With LDA, we obtain for a neutral aluminum vacancy (site 1 of 6) in rhombohedral Al6GaN3P4 [R3m, rhombohedral] (simulation box of 42 atoms) (remark: doubtful) a net μ_spin per cell of 0.342 μ_B and a maximum site-projected spin moment of 0.039 μ_B.

Calculations on neutral lithium in an interstitial position in trigonal MnCsO6At [P312, trigonal] (simulation box of 27 atoms) with PBEsol yield a net μ_spin per cell of 7.999 μ_B and a maximum site-projected spin moment of 2.415 μ_B.

Calculations on a chlorine-for-sulfur substitution (next to 4 Mg) in trigonal Cd3Mg3S2Se4 [P3m1, trigonal] (substitution level 1/8) with WC (remark: doubtful) yield a net μ_spin per cell of 0.151 μ_B and a maximum site-projected spin moment of 0.008 μ_B.

Calculations on a tantalum-for-aluminum substitution in zinc-blende AlSb (substitution level 1/27) with TASK yield a net μ_spin per cell of 1.982 μ_B and a maximum site-projected spin moment of 1.473 μ_B.

Calculations on a neutral Sc vacancy (site 2 of 4) in Y2Sc4InN7 [Imm2] (28-atom cell) with MS1 (remark: doubtful: the moment doesn't fit the electron count, so bands are partly filled on this k-mesh) yield a net μ_spin per cell of 2.764 μ_B and a maximum site-projected spin moment of 0.385 μ_B.

With r2SCAN, we obtain for a neutral vanadium-on-platinum antisite defect (site 1 of 5) in tetragonal Pt14VTa [P4/mmm, tetragonal] (simulation box of 32 atoms) (remark: doubtful: the cells may be in different spin or electronic states, so their differences needn't come from the stated change) a net μ_spin per cell of 3.779 μ_B.

With r2SCAN+D4, we obtain for a neutral Cu interstitial in FrLiPo [P4/nmm] (24-atom cell) a net μ_spin per cell of 0.970 μ_B and a maximum site-projected spin moment of 0.454 μ_B.

With r2SCAN, we obtain for a ruthenium-for-bismuth substitution in tetragonal Bi2O2Se [I4/mmm, tetragonal] (substitution level 1/18) (remark: doubtful: the run may have ended in a false, metastable or unconverged electronic or spin state) a net μ_spin per cell of 1 μ_B and a maximum site-projected spin moment of 0.989 μ_B.

Calculations on the neutral ruthenium self-interstitial in trigonal RuKTeO6 [P312, trigonal] (simulation box of 27 atoms) with r2SCAN (remark: not the ground state) yield a net μ_spin per cell of 7 μ_B and a maximum site-projected spin moment of 1.270 μ_B.

Calculations on Te substituting for Br (site 2 of 2) in CaH2PbO2Br2 [Cm] (1 in 8) with r2SCAN+rVV10 yield a net μ_spin per cell of 1 μ_B and a maximum site-projected spin moment of 0.501 μ_B.

Calculations on a neutral oxygen vacancy (next to 2 Mn and 1 Pd) in monoclinic PdMnO4 [C2/m, monoclinic] (simulation box of 36 atoms) with LDA+U (remark: not the ground state) yield a net μ_spin per cell of 18 μ_B and a maximum site-projected spin moment of 3.308 μ_B.

With BLYP, we obtain for an indium-for-lead substitution (next to 6 Se) in monoclinic Pb5S2Se3 [C2/m, monoclinic] (substitution level 1/15) (remark: doubtful) a net μ_spin per cell of 0.324 μ_B and a maximum site-projected spin moment of 0.080 μ_B.

With r2SCAN, we obtain for a neutral calcium vacancy in a sheet of CaO4Cl2 (simulation box of 28 atoms) a net μ_spin per cell of 2 μ_B and a maximum site-projected spin moment of 0.078 μ_B.

Calculations on monoclinic Nb2PbLi5O8 [P2, monoclinic] (two dopants in close proximity) with PBEsol (remark: doubtful: the moment doesn't fit the electron count, so bands are partly filled on this k-mesh) yield a net μ_spin per cell of 0.665 μ_B and a maximum site-projected spin moment of 0.058 μ_B.

Calculations on an iron-for-palladium substitution in L12 SnPd3 (substitution level 1/24) with AM05 (remark: doubtful: the moment doesn't fit the electron count, so bands are partly filled on this k-mesh) yield a net μ_spin per cell of 3.112 μ_B and a maximum site-projected spin moment of 2.971 μ_B.

Calculations on a neutral cadmium vacancy (site 5 of 6) in orthorhombic Cd2SeTe [Pmm2, orthorhombic] (simulation box of 24 atoms) with MS0 (remark: doubtful) yield a net μ_spin per cell of 0.296 μ_B and a maximum site-projected spin moment of 0.037 μ_B.

With MS-PBEl, we obtain for a vanadium-for-molybdenum substitution in tetragonal Mo2TlNdO8 [P4/nnc, tetragonal] (substitution level 1/4) a net μ_spin per cell of 5 μ_B and a maximum site-projected spin moment of 2.450 μ_B.

With N12, we obtain for a neutral Zn vacancy (site 2 of 2) in CdZnO2 [R3m] (32-atom cell) a net μ_spin per cell of 1.998 μ_B and a maximum site-projected spin moment of 0.404 μ_B.

Calculations on Cu substituting for Ni in ScPd2Ni [P4/mmm] (12.5% Cu) with MGGAC (remark: doubtful) yield a net μ_spin per cell of 2.249 μ_B.

Calculations on a hafnium-for-tellurium substitution (6-fold site) in rhombohedral Te4O9 [R-3, rhombohedral] (substitution level 1/16) with r2SCAN+rVV10 yield a net μ_spin per cell of 2 μ_B and a maximum site-projected spin moment of 0.155 μ_B.

Calculations on a neutral fluorine vacancy in trigonal ZrAgCsF6 [P312, trigonal] (simulation box of 54 atoms) with r2SCAN+D3(BJ)-ATM yield a net μ_spin per cell of 1 μ_B and a maximum site-projected spin moment of 0.130 μ_B.

Calculations on a neutral germanium vacancy in rhombohedral ZnGeN2 [R3m, rhombohedral] (simulation box of 28 atoms) with LAK (remark: doubtful) yield a net μ_spin per cell of 2.071 μ_B.

With r2SCAN+rVV10, we obtain for an iron-for-copper substitution in monoclinic WCuO3F2 [P21/m, monoclinic] (substitution level 1/4) a net μ_spin per cell of 7 μ_B and a maximum site-projected spin moment of 3.998 μ_B.

Calculations on a neutral Al vacancy (site 7 of 7) in InAl7P5As3 [Cm] (32-atom cell) with r2SCAN yield a net μ_spin per cell of 1.002 μ_B.

With PBEsol, we obtain for a sulfur-for-bromine substitution (site 1 of 2) in rhombohedral Pb2TlKBr6 [R3, rhombohedral] (substitution level 1/18) a net μ_spin per cell of 0.996 μ_B and a maximum site-projected spin moment of 0.314 μ_B.

Calculations on an aluminum-for-tungsten substitution in rhombohedral W2Ba3O9 [R-3c, rhombohedral] (substitution level 1/4) with SCAN+rVV10 yield a net μ_spin per cell of 3 μ_B and a maximum site-projected spin moment of 0.626 μ_B.

Calculations on Mn substituting for Cu in IrCuAl6 [P4/mmm] (1 in 4) with PBEsol (remark: doubtful) yield a net μ_spin per cell of 0.752 μ_B.

With HISS, we obtain for a bismuth-for-tin substitution in trigonal SnZrHf2Se8 [P3m1, trigonal] (substitution level 1/4) (remark: doubtful) a net μ_spin per cell of 0.500 μ_B and a maximum site-projected spin moment of 0.064 μ_B.

With r2SCAN+D4, we obtain for a sodium-for-indium substitution in hexagonal InN (substitution level 1/24) a net μ_spin per cell of 2 μ_B and a maximum site-projected spin moment of 0.367 μ_B.

Calculations on a silicon-for-aluminum substitution (site 1 of 3) in trigonal Al3InB2P6 [P3m1, trigonal] (substitution level 1/9) with r2SCAN (remark: doubtful) yield a net μ_spin per cell of 0.250 μ_B and a maximum site-projected spin moment of 0.016 μ_B.

With r2SCAN, we obtain for a neutral titanium-on-vanadium antisite defect in tetragonal TaTiVO6 [P42nm, tetragonal] (simulation box of 36 atoms) a net μ_spin per cell of 7 μ_B and a maximum site-projected spin moment of 1.771 μ_B.

With HSE06, we obtain for a manganese-for-molybdenum substitution in cubic Zn4MoZr [F-43m, cubic] (substitution level 1/4) (remark: doubtful) a net μ_spin per cell of 4.524 μ_B.